HSE03 predicts that RhPt2Zn (space group I-4m2) has a mean density of states in a window of roughly ±0.2 eV centred on E_F of 1.042 states/eV per atom and an avg. Fermi velocity v_F of 2.521 10⁵ m/s.

LDA+U gives ZnLiRbF6 (space group P312, No. 149) (remark: doubtful: a missing or small moment may come from starting with too little spin, or none) a mean density of states in a window of roughly ±0.2 eV centred on E_F of 1.511 states/eV per atom.

r²SCAN+SOC predicts that Zr3Mo2 (space group R-3m) (on the lattice of Ti3Mo2) has a mean density of states in a window of roughly ±0.2 eV centred on E_F of 0.992 states/eV per atom.

HSE06 hybrid DFT predicts that SnMgAu2Sr (space group I-4m2, No. 119) (on the lattice of SrAu2ZnSn) has a mean density of states in a window of roughly ±0.2 eV centred on E_F of 0.427 states/eV per atom.

DFT (PBEsol) predicts that A15 Nb3Te has a mean density of states in a window of roughly ±0.2 eV centred on E_F of 0.559 states/eV per atom, a modulus of rigidity (Hill average) of 96.32 GPa, a VRH Young's modulus of 246.4 GPa, an elastic stiffness coefficient c11 of 335.1 GPa, an elastic stiffness coefficient c12 of 111.4 GPa and an elastic stiffness coefficient c44 of 87.17 GPa.

HSE06 hybrid DFT gives Y2Fe2CSi2 (space group C2/m) a mean density of states in a window of roughly ±0.2 eV centred on E_F of 0.271 states/eV per atom.

DFT-LDA predicts that TiHf3N4 (space group Cmmm, No. 65) has a mean density of states in a window of roughly ±0.2 eV centred on E_F of 0.354 states/eV per atom.

DFT-LDA predicts that InCu2Rh (space group P4/mmm, No. 123) has a mean density of states in a window of roughly ±0.2 eV centred on E_F of 0.240 states/eV per atom and an avg. Fermi velocity v_F of 6.719 10⁵ m/s.

OFR2 predicts that RuTaWV (space group F-43m, No. 216) has a mean density of states in a window of roughly ±0.2 eV centred on E_F of 0.760 states/eV per atom.

HSE06 hybrid DFT predicts that Mo (space group Im-3m) (+1% uniaxial strain along [110]) has a mean density of states in a window of roughly ±0.2 eV centred on E_F of 0.444 states/eV per atom and an avg. Fermi velocity v_F of 9.672 10⁵ m/s.

HSE06 hybrid DFT gives AuRuLa4 (space group Cmmm, No. 65) a mean density of states in a window of roughly ±0.2 eV centred on E_F of 0.986 states/eV per atom.

PBEsol+SOC predicts that In2Rh (space group Fm-3m, No. 225) has a mean density of states in a window of roughly ±0.2 eV centred on E_F of 0.528 states/eV per atom and an avg. Fermi velocity v_F of 8.179 10⁵ m/s.

vdW-DF-cx predicts that Zn3Sr (space group R-3m, No. 166) has a mean density of states in a window of roughly ±0.2 eV centred on E_F of 0.489 states/eV per atom and an avg. Fermi velocity v_F of 6.491 10⁵ m/s.

HSE06 hybrid DFT predicts that CuCsF5 (space group Immm, No. 71) has a mean density of states in a window of roughly ±0.2 eV centred on E_F of 0.069 states/eV per atom.

rev-vdW-DF2 predicts that Pt2InSi2 (space group C2/m, No. 12) has a mean density of states in a window of roughly ±0.2 eV centred on E_F of 0.250 states/eV per atom.

DFT-LDA predicts that In2Pd4Mg3 (space group P-3m1, No. 164) has a mean density of states in a window of roughly ±0.2 eV centred on E_F of 0.349 states/eV per atom.

DFT (PBEsol) predicts that ScBa2O3 (space group Immm, No. 71) (+0.75% uniaxial strain along [001]) has a mean density of states in a window of roughly ±0.2 eV centred on E_F of 0.136 states/eV per atom, an elastic strain energy of 0.414 meV/atom and a tension-positive uniaxial stress of 0.972 GPa.

optB86b-vdW gives SnInPd (space group Cmmm, No. 65) a mean density of states in a window of roughly ±0.2 eV centred on E_F of 0.371 states/eV per atom.

r2SCAN meta-GGA gives fluorite-type Al2Pt (-2.4% uniaxial strain along [001]) a mean density of states in a window of roughly ±0.2 eV centred on E_F of 0.376 states/eV per atom, an avg. Fermi velocity v_F of 10.31 10⁵ m/s, an elastic strain energy of 3.193 meV/atom and a tension-positive uniaxial stress of -2.528 GPa.

DFT-LDA predicts that PbCdAg2Te4 (space group I-42m, No. 121) has a mean density of states in a window of roughly ±0.2 eV centred on E_F of 0.282 states/eV per atom.

r2SCAN meta-GGA gives Al5N3As2 (space group R3m, No. 160) (remark: doubtful: this method may have relaxed the cell to another structure than the given one) a mean density of states in a window of roughly ±0.2 eV centred on E_F of 0.147 states/eV per atom.

HSE06 hybrid DFT gives Mo5NbW2 (space group C2/m, No. 12) a mean density of states in a window of roughly ±0.2 eV centred on E_F of 0.392 states/eV per atom.

SCAN+rVV10 predicts that InHf2C (space group R-3m, No. 166) has a mean density of states in a window of roughly ±0.2 eV centred on E_F of 0.210 states/eV per atom and an avg. Fermi velocity v_F of 6.955 10⁵ m/s.

r2SCAN meta-GGA gives WTiTa2C3 (space group R3m, No. 160) a mean density of states in a window of roughly ±0.2 eV centred on E_F of 0.449 states/eV per atom.

DFT (PBEsol) gives Mg2Sc6O (space group Fm-3m) a mean density of states in a window of roughly ±0.2 eV centred on E_F of 1.074 states/eV per atom, a modulus of rigidity (Hill average) of 43.07 GPa, a VRH Young's modulus of 106.1 GPa, an elastic stiffness coefficient c11 of 102.3 GPa, an elastic stiffness coefficient c12 of 47.49 GPa and an elastic stiffness coefficient c44 of 58.31 GPa.

HSE06 hybrid DFT predicts that GaCuPt2 (space group P4/mmm, No. 123) has a mean density of states in a window of roughly ±0.2 eV centred on E_F of 0.175 states/eV per atom and an avg. Fermi velocity v_F of 7.433 10⁵ m/s.

HSE06 hybrid DFT gives Al3La (space group Pm-3m, No. 221) (remark: doubtful) a mean density of states in a window of roughly ±0.2 eV centred on E_F of 0.359 states/eV per atom and an avg. Fermi velocity v_F of 7.516 10⁵ m/s.

r2SCAN meta-GGA predicts that Ta3NbCN3 (space group P3m1, No. 156) has a mean density of states in a window of roughly ±0.2 eV centred on E_F of 0.336 states/eV per atom.

EV93 gives In3B2As4Sb (space group R3m) (remark: doubtful) a mean density of states in a window of roughly ±0.2 eV centred on E_F of 0.039 states/eV per atom.

rev-vdW-DF2 predicts that RhW4 (space group I4/mmm, No. 139) has a mean density of states in a window of roughly ±0.2 eV centred on E_F of 1.290 states/eV per atom.

AM05 gives InCuPtTi (space group F-43m, No. 216) a mean density of states in a window of roughly ±0.2 eV centred on E_F of 0.421 states/eV per atom and an avg. Fermi velocity v_F of 2.908 10⁵ m/s.

HSE06 hybrid DFT gives GaNi2Ta (space group Fm-3m, No. 225) a mean density of states in a window of roughly ±0.2 eV centred on E_F of 0.333 states/eV per atom and an avg. Fermi velocity v_F of 5.364 10⁵ m/s.